Calculated properties

compound, system, theory, remark, result
clean (110) facet of W, "reaction HfCp2Me2 → Hf(C5H5)2Me* + Me* (HfCp2Me2 = bis(cyclopentadienyl)dimethylhafnium) at a full inhibitor layer of butylphosphonic acid (bound by BuPO3H2 → PC4H10O3* + ½ H2; 5.4 per nm²), in-plane cell area 1.48 nm², pressure of the gas 10 Pa", transition-state theory on rev-vdW-DF2//r2SCAN+rVV10, "not checked against measurements; a surface atom is drawn up, over an unknown barrier; from a constrained structure, not a true saddle; its electronic state is in doubt; the final products' energy is unknown; the inhibitors move aside, over an unknown barrier; with estimated vibrations", "log10 of the net rate per site in s⁻¹ at 150 °C, ignoring competing reactions -138.6; log10 of the net rate per site in s⁻¹ at 250 °C, ignoring competing reactions -112.8; log10 of the net rate per site in s⁻¹ at 350 °C, ignoring competing reactions -95.4"
amorphous Si3N4 with 4.3 NH2 and 4.3 NH per nm², "reaction RuO4 → RuO4* (in which the surface's Si-N bond parts) at a full inhibitor layer of butyltrihydroxysilane (bound by Si(nBu)(OH)3 + NH2* → SiC4H11O3* + NH3; 3.4 per nm²), less one molecule per cell,, 1.16 nm² cell, gas at 10 Pa", transition-state theory on HSE06-D3(BJ)//r2SCAN+rVV10, "not checked against measurements; a structure isn't fully relaxed; from a constrained structure, not a true saddle; its edge-sharing tetrahedra may be unusually reactive; one patch of a glass that a learned potential made; other bonds change too; the final products' energy is unknown; the reference layer relaxed to a lower form; the slab has a lower form; with estimated vibrations", "log10 of the net rate per site in s⁻¹ at 150 °C, ignoring competing reactions -30.0; log10 of the net rate per site in s⁻¹ at 250 °C, ignoring competing reactions -24.1; log10 of the net rate per site in s⁻¹ at 350 °C, ignoring competing reactions -20.1"
bare C54-TiSi2(001), "reaction C4H10O3P* → C4H10O2P* + O* at a full inhibitor layer of butylphosphonic acid (bound by BuPO3H2 → PC4H10O3* + H*; 3.8 per nm²), 1.57 nm² cell", transition-state theory on rev-vdW-DF2//r2SCAN+rVV10, "r2SCAN+rVV10 missed its lab check on layers' densities and losses; a higher saddle may lie on the way; faster ways of decomposing weren't searched; the product can fall back, so it assumes a further step that takes 1 s; the products may lie far above their lowest places; the slab has a lower form", "log10 of the net rate per site in s⁻¹ at 150 °C, ignoring competing reactions -4.1; log10 of the net rate per site in s⁻¹ at 250 °C, ignoring competing reactions -2.4; log10 of the net rate per site in s⁻¹ at 350 °C, ignoring competing reactions -2.0; log10 of the net rate per site in s⁻¹ at 450 °C, ignoring competing reactions -1.7"
a-Al2O3 (7.2 OH/nm²), "reaction C4H11O3Si* + H* → Si(nBu)(OH)3 at a full inhibitor layer of butyltrihydroxysilane (bound by Si(nBu)(OH)3 + OH* → SiC4H11O3* + H2O; 3.6 per nm²), lateral cell area: 1.11 nm²", transition-state theory on HSE06-D3(BJ)//r2SCAN+rVV10, r2SCAN+rVV10 missed its lab check on layers' densities and losses; one patch of a glass that a learned potential made; the slab has a lower form; with estimated vibrations, "log10 of the net rate per site in s⁻¹ at 150 °C, ignoring competing reactions -11.4; log10 of the net rate per site in s⁻¹ at 250 °C, ignoring competing reactions -5.5; log10 of the net rate per site in s⁻¹ at 350 °C, ignoring competing reactions -1.6; log10 of the net rate per site in s⁻¹ at 450 °C, ignoring competing reactions 1.3"
clean TiN (100) facet, "reaction [CH3O]* + Ru(EtCp)2 → EtCp* + [CH3O]Ru(EtCp)* (Ru(EtCp)2 = bis(ethylcyclopentadienyl)ruthenium) at a full inhibitor layer of trimethoxy(phenyl)silane (bound by SiPh(OMe)3 → SiC8H11O2* + CH3O*; 1.1 per nm²), less one molecule per cell,, in-plane cell area 1.78 nm², pressure of the gas 10 Pa", transition-state theory on rev-vdW-DF2//r2SCAN+rVV10, "not checked against measurements; an unconfirmed saddle; its electronic state is in doubt; the product can fall back, so it assumes a further step that takes 1 s; the separated products may be too high; with estimated vibrations", "log10 of the net rate per site in s⁻¹ at 150 °C, ignoring competing reactions -21.5; log10 of the net rate per site in s⁻¹ at 250 °C, ignoring competing reactions -20.0; log10 of the net rate per site in s⁻¹ at 350 °C, ignoring competing reactions -19.1"
clean (111) facet of Cu, "reaction CoCp2 → C10H9Co* + H* (by C-H scission; CoCp2 = bis(cyclopentadienyl)cobalt) at a full inhibitor layer of acetic acid (bound by AcOH → C2H3O2* + ½ H2; 6.7 per nm²), less one molecule per cell,, in-plane cell area 1.48 nm², pressure of the gas 10 Pa", transition-state theory on rev-vdW-DF2//r2SCAN+rVV10, "not checked against measurements; assumes that the H is carried off; the inhibitors move aside, over an unknown barrier; with estimated vibrations", "log10 of the net rate per site in s⁻¹ at 150 °C, ignoring competing reactions -17.2; log10 of the net rate per site in s⁻¹ at 250 °C, ignoring competing reactions -14.2; log10 of the net rate per site in s⁻¹ at 350 °C, ignoring competing reactions -12.1"
"H-terminated Si(100)-(2×1), one H per surface dimer atom", "reaction MoOF4 → MoOF3* + F* (opening one of the surface's Si-Si bonds), in-plane cell area 1.18 nm², pressure of the gas 10 Pa", transition-state theory on HSE06-D3(BJ)//r2SCAN+rVV10, "r2SCAN+rVV10 missed its lab check on sticking probabilities; a lower path may exist; a spin crossing wasn't calculated; a structure isn't fully relaxed; an electron probably moves on adsorption; the product can fall back, so it assumes a further step that takes 1 s; with estimated vibrations", "log10 of the net rate per site in s⁻¹ at 150 °C, ignoring competing reactions -6.4; log10 of the net rate per site in s⁻¹ at 250 °C, ignoring competing reactions -7.1; log10 of the net rate per site in s⁻¹ at 350 °C, ignoring competing reactions -8.0; log10 of the net rate per site in s⁻¹ at 450 °C, ignoring competing reactions -8.7"
bare Ru(0001), "reaction HfCl4 → HfCl3* + Cl* at a full inhibitor layer of HCOOH (bound by HCOOH → CHO2* + ½ H2; 7.6 per nm²), less one molecule per cell,, 1.57 nm² cell, gas at 10 Pa", transition-state theory on optB88-vdW//r2SCAN+rVV10, "not checked against measurements; a lower path may exist; from a constrained structure, not a true saddle; the inhibitors move aside, over an unknown barrier; the product can fall back, so it assumes a further step that takes 1 s; the top may be a constrained point on the way into the layer; with estimated vibrations", "log10 of the net rate per site in s⁻¹ at 150 °C, ignoring competing reactions -14.3; log10 of the net rate per site in s⁻¹ at 250 °C, ignoring competing reactions -11.6; log10 of the net rate per site in s⁻¹ at 350 °C, ignoring competing reactions -9.8"
a-Ta2O5 (4.7 OH/nm²), "reaction [C4H9S]* + Hf(NMe2)4 → NMe2* + [C4H9S]Hf(NMe2)3 (Hf(NMe2)4 = tetrakis(dimethylamido)hafnium) at a full inhibitor layer of butanethiol (bound by BuSH + OH* → C4H9S* + H2O; 3.1 per nm²), in-plane cell area 1.27 nm², pressure of the gas 10 Pa", transition-state theory on r2SCAN+rVV10, "not checked against measurements; no saddle was found; one patch of a glass that a learned potential made; the adsorbed product is only the whole precursor, with a bridging ligand; the products lie above the transition state; the slab has a lower form; with estimated vibrations", "log10 of the net rate per site in s⁻¹ at 150 °C, ignoring competing reactions 4.1; log10 of the net rate per site in s⁻¹ at 250 °C, ignoring competing reactions 4.0; log10 of the net rate per site in s⁻¹ at 350 °C, ignoring competing reactions 3.9"
a-SiO2 (4.1 OH/nm²), "reaction Mo(CO)6 → Mo(CO)5* + CO at a full inhibitor layer of HCOOH (bound by HCOOH + OH* → CHO2* + H2O; 4.1 per nm²), in-plane cell area 1.45 nm², pressure of the gas 10 Pa", transition-state theory on r2SCAN+rVV10, not checked against measurements; an unconfirmed saddle; one patch of a glass that a learned potential made; the separated products may be too high; the slab has a lower form; with estimated vibrations, "log10 of the net rate per site in s⁻¹ at 150 °C, ignoring competing reactions -11.2; log10 of the net rate per site in s⁻¹ at 250 °C, ignoring competing reactions -9.0; log10 of the net rate per site in s⁻¹ at 350 °C, ignoring competing reactions -7.5"
amorphous MoO3 with 4.1 OH/nm² (model of the native oxide on Mo), "reaction [C6H6N]* + MoO2Cl2 → Cl* + [C6H6N]MoO2Cl at a full inhibitor layer of aniline (bound by aniline + OH* → C6H6N* + H2O; 2.7 per nm²), in-plane cell area 1.46 nm², pressure of the gas 10 Pa", transition-state theory on HSE06-D3(BJ)//r2SCAN+rVV10, not checked against measurements; an unconfirmed saddle; its electronic state is in doubt; one patch of a glass that a learned potential made; with estimated vibrations, "log10 of the net rate per site in s⁻¹ at 250 °C, ignoring competing reactions -5.3; log10 of the net rate per site in s⁻¹ at 400 °C, ignoring competing reactions -4.3; log10 of the net rate per site in s⁻¹ at 550 °C, ignoring competing reactions -3.7"
aminated m-HfO2(001) slab carrying bridge-bonded NH2 (3.8 nm⁻²) and bridge-bonded OH (3.8 nm⁻²), "reaction O-H* + SiMe3(NMe2) → O-SiMe3* + HNMe2 (SiMe3(NMe2) = (dimethylamino)trimethylsilane), in-plane cell area 1.06 nm², pressure of the gas 10 Pa", transition-state theory on HSE06-D3(BJ)//r2SCAN+rVV10, r2SCAN+rVV10 missed its lab check on sticking probabilities; a lower path may exist; the slab has a lower form; with estimated vibrations, "log10 of the net rate per site in s⁻¹ at 150 °C, ignoring competing reactions -19.5; log10 of the net rate per site in s⁻¹ at 250 °C, ignoring competing reactions -16.3; log10 of the net rate per site in s⁻¹ at 350 °C, ignoring competing reactions -14.1; log10 of the net rate per site in s⁻¹ at 450 °C, ignoring competing reactions -12.4"
hydroxylated monoclinic ZrO2(-111) with 4.5 bridging OH nm⁻², "reaction C2H3O2* + H2O → AcOH + OH* at a full inhibitor layer of acetic acid (bound by AcOH + OH* → C2H3O2* + H2O; 4.5 per nm²), in-plane cell area 1.33 nm², pressure of the gas 10 Pa", transition-state theory on HSE06-D3(BJ)//r2SCAN+rVV10, r2SCAN+rVV10 missed its lab check on layers' densities and losses; a higher saddle may lie on the way; the loss may only thin the layer; the saddle may be that of another motion, "log10 of the net rate per site in s⁻¹ at 150 °C, ignoring competing reactions -6.6; log10 of the net rate per site in s⁻¹ at 250 °C, ignoring competing reactions -3.6; log10 of the net rate per site in s⁻¹ at 350 °C, ignoring competing reactions -2.2; log10 of the net rate per site in s⁻¹ at 450 °C, ignoring competing reactions -1.6"
"a-Si2N2O (NH2: 1.7 nm⁻², OH: 3.4 nm⁻², NH: 3.4 nm⁻²)", "reaction N-H* + MoCl5 → N-MoCl4* + HCl at a full inhibitor layer of (dimethylamino)trimethylsilane (bound by SiMe3(NMe2) + H* → SiC3H9* + C2H7N; 2.5 per nm²), in-plane cell area 1.18 nm², pressure of the gas 10 Pa", transition-state theory on HSE06-D3(BJ)//r2SCAN+rVV10, not checked against measurements; its edge-sharing tetrahedra may be unusually reactive; its electronic state is in doubt; one patch of a glass that a learned potential made; the slab has a lower form; with estimated vibrations, "log10 of the net rate per site in s⁻¹ at 250 °C, ignoring competing reactions -1.9; log10 of the net rate per site in s⁻¹ at 400 °C, ignoring competing reactions -2.2; log10 of the net rate per site in s⁻¹ at 550 °C, ignoring competing reactions -2.3"
"AlN(0001), with NH2 on three in four of the top Al atoms and NH3 on the rest, carrying the product of N-H* + RuO4 → N-RuO3(OH)*", "reaction RuO3(OH)* + H2 → (RuO3(OH)·H2)* (with its H-H bond parted), in-plane cell area 1.00 nm², pressure of the gas 10 Pa", transition-state theory on HSE06-D3(BJ)//r2SCAN+rVV10, not checked against measurements; a higher saddle may lie on the way; a structure isn't fully relaxed; the polar slab has an unscreened field; the reference surface relaxed to a lower form; the surface rearranged as it relaxed, "log10 of the net rate per site in s⁻¹ at 150 °C, ignoring competing reactions -1.9; log10 of the net rate per site in s⁻¹ at 250 °C, ignoring competing reactions -1.1; log10 of the net rate per site in s⁻¹ at 350 °C, ignoring competing reactions -0.5; log10 of the net rate per site in s⁻¹ at 450 °C, ignoring competing reactions -0.1"
2×1 reconstruction of the Si0.5Ge0.5 (100) surface terminated with one chlorine per dimerized atom, "reaction B2H6 → B2H5* + H*, in-plane cell area 1.22 nm², pressure of the gas 10 Pa", transition-state theory on HSE06-D3(BJ)//r2SCAN+rVV10, "r2SCAN+rVV10 missed its lab check on sticking probabilities; a lower path may exist; one random arrangement of the alloy; the product can fall back, so it assumes a further step that takes 1 s; with estimated vibrations", "log10 of the net rate per site in s⁻¹ at 150 °C, ignoring competing reactions -19.4; log10 of the net rate per site in s⁻¹ at 250 °C, ignoring competing reactions -17.2; log10 of the net rate per site in s⁻¹ at 350 °C, ignoring competing reactions -16.4; log10 of the net rate per site in s⁻¹ at 450 °C, ignoring competing reactions -15.8"
clean (110) facet of Mo, "reaction AlEt3 → C6H14Al* + H* (by C-H scission; AlEt3 = triethylaluminium) at a full inhibitor layer of butanethiol (bound by BuSH → C4H9S* + ½ H2; 5.9 per nm²), less one molecule per cell,, in-plane cell area 1.54 nm², pressure of the gas 10 Pa", transition-state theory on optB88-vdW//r2SCAN+rVV10, "not checked against measurements; an unconfirmed saddle; assumes that the H is carried off; the inhibitors move aside, over an unknown barrier; the top may be a constrained point on the way into the layer; with estimated vibrations", "log10 of the net rate per site in s⁻¹ at 150 °C, ignoring competing reactions -18.4; log10 of the net rate per site in s⁻¹ at 250 °C, ignoring competing reactions -15.5; log10 of the net rate per site in s⁻¹ at 350 °C, ignoring competing reactions -13.4"
"W native oxide, modeled as a-WO3 with 4.1 OH/nm²", "reaction C4H9S* + H2O → BuSH + OH* at a full inhibitor layer of butanethiol (bound by BuSH + OH* → C4H9S* + H2O; 4.1 per nm²), in-plane cell area 1.46 nm², pressure of the gas 10 Pa", transition-state theory on HSE06-D3(BJ)//r2SCAN+rVV10, "r2SCAN+rVV10 missed its lab check on layers' densities and losses; an approximate top, which may be no true saddle; one patch of a glass that a learned potential made; the loss may only thin the layer; with estimated vibrations", "log10 of the net rate per site in s⁻¹ at 150 °C, ignoring competing reactions -10.0; log10 of the net rate per site in s⁻¹ at 250 °C, ignoring competing reactions -7.5; log10 of the net rate per site in s⁻¹ at 350 °C, ignoring competing reactions -5.7; log10 of the net rate per site in s⁻¹ at 450 °C, ignoring competing reactions -4.4"